At the r²SCAN molecular dynamics level, the recoil ejection of MgF from the surface of initially clean MgO(100) in which O is replaced by 2 F, 11.4 per square nanometre (outward-normal kick to the whole MgF group incl. shared ligands, 4 Mg-F and 1 F-Mg bonds to the surface, Mg 0.45 Å below the highest atom, 1.41 nm² cell, 0 K, single trajectory at 13.8 eV recoil) shows a MgF height at 60.04 fs relative to its initial position of 3.51 Å, a MgF height at 74.71 fs relative to its initial position of 4.04 Å, a MgF height at 90.9 fs relative to its initial position of 4.52 Å and a MgF height at 110.11 fs relative to its initial position of 5.01 Å.